B4 Mn3 Mo1 (Imm2) / r2SCAN meta-GGA (remark: the magnetic order is undecided) / max. atomic moment 2.54 μB / magnetic polarization J 0.00 T / abs(P(EF)) 0.0 % / min(E_non-FM) − EFM 0.0 meV per magnetic atom
Cu3 Mg5 Sc1 (C222) / r2SCAN meta-GGA / max. atomic moment 0.31 μB / magnetic polarization J 0.04 T / abs(P(EF)) 7 % / min(E_non-FM) − EFM 17 meV per magnetic atom
Ag1 Cl6 Hg1 Na2 (P21/c) / r2SCAN+rVV10 / max. atomic moment 0.37 μB / magnetic polarization J 0.00 T / min(E_non-FM) − EFM -6 meV per magnetic atom
F7 Mn1 P1 (Imma) / r2SCAN+U / max. atomic moment 4.10 μB / magnetic polarization J 0.00 T / min(E_non-FM) − EFM -12 meV per magnetic atom
Cd1 F6 K2 Ni1 (Fm-3m) / r2SCAN meta-GGA / max. atomic moment 1.71 μB / magnetic polarization J 0.00 T / min(E_non-FM) − EFM -6 meV per magnetic atom
Fe1 Ni1 P1 (P-62m) / DFT (PBE) / max. atomic moment 1.57 μB / magnetic polarization J 0.00 T / abs(P(EF)) 0.0 % / min(E_non-FM) − EFM -7 meV per magnetic atom
Pa2USi (I4/mcm) / r2SCAN meta-GGA (remark: the magnetic order is undecided) / max. atomic moment 0.68 μB / magnetic polarization J 0.00 T / abs(P(EF)) 0.0 % / min(E_non-FM) − EFM -3 meV per magnetic atom
K1 O5 Sc1 V3 (P2/m) / r2SCAN+U / max. atomic moment 2.19 μB / magnetic polarization J 0.00 T / min(E_non-FM) − EFM -224 meV per magnetic atom
Cl2 Cr1 (Pnnm) / r2SCAN+U / max. atomic moment 3.44 μB / magnetic polarization J 0.00 T / min(E_non-FM) − EFM -3 meV per magnetic atom; vs observed: ordered moment 3.86 μB (distorted rutile, for Cr)
Rb2CuF4 (P21/c) / r2SCAN+rVV10 / max. atomic moment 0.75 μB / magnetic polarization J 0.09 T / min(E_non-FM) − EFM 0.0 meV per magnetic atom
Cr5 O8 (F-43m) / r2SCAN meta-GGA / max. atomic moment 2.26 μB / magnetic polarization J 0.67 T / min(E_non-FM) − EFM -25 meV per magnetic atom
Cl15 Mo2 W3 (C2/m) / r2SCAN+U+rVV10 / max. atomic moment 2.14 μB / magnetic polarization J 0.00 T
As2 Co1 Fe1 (P21/m) / r2SCAN meta-GGA / max. atomic moment 1.79 μB / magnetic polarization J 0.00 T / abs(P(EF)) 0.0 % / min(E_non-FM) − EFM -68 meV per magnetic atom
Mo1 Te3 (Imm2) / r2SCAN+D4 (remark: the magnetic order is undecided) / max. atomic moment 0.34 μB / magnetic polarization J 0.00 T / abs(P(EF)) 0.0 % / min(E_non-FM) − EFM -3 meV per magnetic atom
Ac1 Bi2 Ni1 O9 Re1 (P21) / r2SCAN+U (remark: the magnetic order is undecided) / max. atomic moment 1.67 μB / magnetic polarization J 0.12 T / min(E_non-FM) − EFM 0.0 meV per magnetic atom
Ag1 Cl8 Ga2 (C2/m) / r2SCAN+rVV10 (remark: the magnetic order is undecided) / max. atomic moment 0.38 μB / magnetic polarization J 0.00 T / min(E_non-FM) − EFM 0.0 meV per magnetic atom